| Compound | Case | Theory | Remark | Average O-Ti back-bond ICOHP before surface modification (bonds that stay intact, surface O that receives 1 added H) [eV] | Post-modification mean ICOHP of surviving back bonds to Ti at surface O bonded to 1 added H [eV] |
|---|---|---|---|---|---|
| HCl-adsorbed anatase TiO₂(101) (7.8 HCl/nm², initially bare) | 1.16 nm² supercell | r²SCAN+rVV10 | from a provisional projection | -5.92 | -3.85 |